Simulation summary

We ran PBEsol on neutral interstitial fluorine in Ag<sub>3</sub>VF<sub>8</sub> (C222) (36-atom cell) and found that its density of states within about 0.4 eV of the Fermi level is 0.398 states/eV per atom.
When a neutral Ga vacancy (5-fold site) in LaIrPdGa2 (P4/nmm) (30-atom cell) is calculated with optB88-vdW, the density of states within about 0.4 eV of the Fermi level is 0.626 states/eV per atom.
When Ru4Pd4SbAs3 (P-43m) is calculated with r2SCAN+SOC, the density of states within about 0.4 eV of the Fermi level is 0.542 states/eV per atom and the energy of mixing from RuPdSb and RuPdAs in the F-43m structure is 11.45 meV/atom.
When rhodium-site gold in Y<sub>2</sub>IrRh (P4/mmm) (1 in 8) is calculated with HSE06, the density of states within about 0.4 eV of the Fermi level is 0.360 states/eV per atom.
We ran SOGGA on Ni12Sn3Sb (P4/mmm) and found that its density of states within about 0.4 eV of the Fermi level is 0.629 states/eV per atom.
When selenium-site tellurium in CoSe (P-3m1) (1 in 18) is calculated with r2SCAN+rVV10+SOC, the density of states within about 0.4 eV of the Fermi level is 0.936 states/eV per atom.
When HfZr<sub>4</sub>Zn<sub>5</sub> (P4/mmm) is calculated with PBEsol, the density of states within about 0.4 eV of the Fermi level is 0.497 states/eV per atom.
We ran HISS on neutral iron on the rhodium site in Fe<sub>4</sub>RhPt (F-43m) (24-atom cell) (remark: doubtful: the cells may be in different spin or electronic states, so their differences needn't come from the stated change) and found that its density of states within about 0.4 eV of the Fermi level is 0.377 states/eV per atom, its spin polarisation near the Fermi level is -43.82 % and its net spin moment of the cell is 54.5 μB.
When Ti<sub>5</sub>Nb<sub>5</sub>Si<sub>6</sub> (Amm2) is calculated with r²SCAN, the density of states within about 0.4 eV of the Fermi level is 0.734 states/eV per atom.
We ran r2SCAN+D3(BJ)-ATM on a neutral O interstitial in Y2ZrN3 (I4/mmm) (30-atom cell) and found that its density of states within about 0.4 eV of the Fermi level is 0.134 states/eV per atom.
We ran r2SCAN+SOC on neutral zinc on the platinum site in HfPtNiZn (F-43m) (32-atom cell) and found that its density of states within about 0.4 eV of the Fermi level is 0.532 states/eV per atom.
When aluminum-site tin in GaAlNAs (Pmn2<sub>1</sub>) (1 in 8) is calculated with rev-vdW-DF2, the density of states within about 0.4 eV of the Fermi level is 0.121 states/eV per atom.
We ran HSE06 on In<sub>2</sub>ScAg<sub>2</sub>Pd (I4/mmm) and found that its density of states within about 0.4 eV of the Fermi level is 0.217 states/eV per atom.
We ran MGGAC on a neutral carbon interstitial in Y<sub>8</sub>Ge<sub>5</sub>Te (I-4) (28-atom cell) and found that its density of states within about 0.4 eV of the Fermi level is 0.473 states/eV per atom.
We ran PBEsol on neutral vanadium on the copper site in VAu<sub>6</sub>Cu (Pmmm) (32-atom cell) and found that its density of states within about 0.4 eV of the Fermi level is 0.841 states/eV per atom, its spin polarisation near the Fermi level is 10.19 %, its net spin moment of the cell is 3.281 μB and its largest spin moment on one atom is 2.524 μB.
When neutral arsenic on the phosphorus site in Sc<sub>4</sub>PAsSb<sub>2</sub> (P2/m) (32-atom cell) is calculated with PBEsol, the density of states within about 0.4 eV of the Fermi level is 0.256 states/eV per atom.
We ran optB88-vdW on a neutral missing calcium atom (site 2 of 2) in Ca<sub>2</sub>Au<sub>2</sub>PSb (P3m1) (24-atom cell) (remark: doubtful) and found that its density of states within about 0.4 eV of the Fermi level is 0.310 states/eV per atom.
We ran vdW-DF3-opt1 on a neutral Ti vacancy in Ti3Cu2O (P4132) (24-atom cell) and found that its density of states within about 0.4 eV of the Fermi level is 0.929 states/eV per atom.
We ran LDA on Ba6NO3F2 (C2/m) and found that its density of states within about 0.4 eV of the Fermi level is 0.189 states/eV per atom.
We ran HSE06 on a neutral missing platinum atom (next to 1 Ni, 8 Pt and 3 Zn) in Pt<sub>6</sub>NiZn<sub>2</sub> (Fmmm) (27-atom cell) and found that its density of states within about 0.4 eV of the Fermi level is 0.523 states/eV per atom.
When Pd<sub>3</sub>Cu<sub>5</sub> (Cmmm) is calculated with r2SCAN+D3(BJ), the density of states within about 0.4 eV of the Fermi level is 0.450 states/eV per atom.
We ran PBEsol on copper-site cadmium (next to 2 Al, 6 Cu and 4 Pt) in Pt<sub>4</sub>Cu<sub>5</sub>Al (P-1) (1 in 15) and found that its density of states within about 0.4 eV of the Fermi level is 0.364 states/eV per atom.
When a neutral missing copper atom in Co<sub>3</sub>CuAl<sub>2</sub> (P4mm) (24-atom cell) is calculated with HISS (remark: doubtful: the run may have ended in a false, metastable or unconverged electronic or spin state), the density of states within about 0.4 eV of the Fermi level is 0.243 states/eV per atom, the spin polarisation near the Fermi level is -8.81 % and the net spin moment of the cell is 20.34 μB.
When iron-site platinum in Ti<sub>3</sub>MnFe<sub>2</sub> (P4/mmm) (25% Pt) is calculated with optB88-vdW, the density of states within about 0.4 eV of the Fermi level is 0.565 states/eV per atom, the net spin moment of the cell is 0.000 μB and the largest spin moment on one atom is 0.000 μB.